Computed values

## monoclinic lutetium oxide, neutral Lu interstitial (Luᵢ), Lu-rich case, periodic cell with 30 atoms
PBEsol results
defect formation enthalpy ΔHf: 5.74 eV

## Ga₃AsSb₂ (space group No. 25), neutral As-site vacancy (V_As), 24-atom supercell, referenced to the pure elements
HSE06 results
remark: doubtful: it includes the strain energy of another functional's geometry
defect formation enthalpy ΔHf: 3.55 eV

## Ca₆InO₈ (space group No. 225), neutral Ca interstitial (Caᵢ), 30-atom supercell, referenced to the pure elements
PBEsol results
defect formation enthalpy ΔHf: -8.21 eV

## ZrSnS₃Se (space group No. 12), neutral S-on-Sn antisite defect (S_Sn) (next to 6 S), 24-atom supercell, referenced to the pure elements
SCAN results
remark: doubtful: it includes the strain energy of another functional's geometry
defect formation enthalpy ΔHf: 2.81 eV

## Pb₇Se₄Te₃ (space group No. 71), neutral Te interstitial (Teᵢ), 28-atom supercell, referenced to the pure elements
r2SCAN+rVV10+SOC results
remark: doubtful: it includes the strain energy of another functional's geometry
defect formation enthalpy ΔHf: 1.74 eV

## CuGaSi₂O₆ (space group No. 146), neutral O-site vacancy (V_O) (next to 1 Cu and 2 Si), 40-atom supercell, referenced to the pure elements
PBEsol+D3(BJ) results
remark: doubtful: it includes the strain energy of another functional's geometry
defect formation enthalpy ΔHf: 4.43 eV

## Ga₃AlN₂P₂ (space group No. 38), neutral Al-on-Ga antisite defect (Al_Ga) (site 2 of 2), 32-atom supercell, referenced to the pure elements
optB86b-vdW results
remark: doubtful: it includes the strain energy of another functional's geometry
defect formation enthalpy ΔHf: -1.13 eV

## LaNi₄Cu (space group No. 187), neutral La-site vacancy (V_La), 36-atom supercell, referenced to the pure elements
r2SCAN results
defect formation enthalpy ΔHf: 4.16 eV

## HfTiPt₂Se₈ (space group No. 5), neutral Hf-on-Pt antisite defect (Hf_Pt) (site 2 of 2), 36-atom supercell, referenced to the pure elements
SevenNet-0 (machine-learned potential) results
remark: doubtful: it includes the strain energy of another functional's geometry
defect formation enthalpy ΔHf: -2.74 eV

## ScAl5N6 (space group P-4m2), neutral N vacancy (site 2 of 3), 48-atom cell, from the pure elements
PBEsol results
remark: doubtful: the cell isn't fully relaxed
defect formation enthalpy ΔHf: 5.30 eV

## In₆AlP₆Sb (space group No. 160), neutral In-site vacancy (V_In) (site 3 of 6), 42-atom supercell, referenced to the pure elements
mBEEF results
remark: doubtful: it includes the strain energy of another functional's geometry
defect formation enthalpy ΔHf: 1.34 eV

## Sr₂MgIr₄Sb₃ (space group No. 115), neutral Mg interstitial (Mgᵢ), 30-atom supercell, referenced to the pure elements
PBEsol results
defect formation enthalpy ΔHf: 2.24 eV

## MgScZn₃ (space group No. 11), neutral Mg-on-Zn antisite defect (Mg_Zn) (3-fold site), 40-atom supercell, referenced to the pure elements
LDA results
remark: doubtful: it includes the strain energy of another functional's geometry
defect formation enthalpy ΔHf: 0.79 eV

## In₂GaAl₄As₇ (space group No. 160), neutral Ga interstitial (Gaᵢ), 42-atom supercell, referenced to the pure elements
MACE-MPA-0 (machine-learned potential) results
defect formation enthalpy ΔHf: 2.17 eV

## NbWO4 (space group I41md), neutral W-on-Nb antisite, 36-atom cell, from the pure elements
r2SCAN results
defect formation enthalpy ΔHf: 2.15 eV

## HfZr₂V₂N₅ (space group No. 166), neutral N-site vacancy (v_N) (next to 3 Hf and 3 V), 40-atom supercell, referenced to the pure elements
MACE-MPA-0 (machine-learned potential) results
defect formation enthalpy ΔHf: 2.50 eV

## Y₂CoNiB₂N₂ (space group No. 115), neutral Ni-site vacancy (V_Ni), 32-atom supercell, referenced to the pure elements
LDA results
remark: doubtful: it includes the strain energy of another functional's geometry
defect formation enthalpy ΔHf: 3.07 eV

## Y₃AgGa₁₂ (space group No. 123), neutral Ag-on-Y antisite defect (Ag_Y) (site 2 of 2), 32-atom supercell, referenced to the pure elements
r2SCAN+SOC results
remark: doubtful: it includes the strain energy of another functional's geometry
defect formation enthalpy ΔHf: 3.17 eV

## PZT 50/50 (space group No. 99), neutral O-site vacancy (V_O) (next to 2 Ti), 30-atom supercell, referenced to the pure elements
LAK results
remark: doubtful: it includes the strain energy of another functional's geometry
defect formation enthalpy ΔHf: 5.28 eV

## Ru₄Al₃B₂ (space group No. 123), neutral B-site vacancy (V_B), 36-atom supercell, referenced to the pure elements
PBEsol results
defect formation enthalpy ΔHf: 1.76 eV

## CaY₂Cu₂Al₇ (space group No. 12), neutral interstitial C (Cᵢ), 36-atom supercell, referenced to the pure elements
PBEsol results
defect formation enthalpy ΔHf: 1.57 eV

## Sc₂Rh₅P₂ (space group No. 123), neutral interstitial B (Bᵢ), 36-atom supercell, referenced to the pure elements
r2SCAN results
remark: doubtful
defect formation enthalpy ΔHf: 0.87 eV

## LaCu₂Ga₃ (space group No. 191), neutral Cu-site vacancy (V_Cu), 36-atom supercell, referenced to the pure elements
r2SCAN results
defect formation enthalpy ΔHf: 0.31 eV

## Ga₃AlNAs₃ (space group No. 6), neutral Ga-site vacancy (V_Ga) (site 2 of 3), 32-atom supercell, referenced to the pure elements
LDA results
remark: doubtful: it includes the strain energy of another functional's geometry
defect formation enthalpy ΔHf: 2.35 eV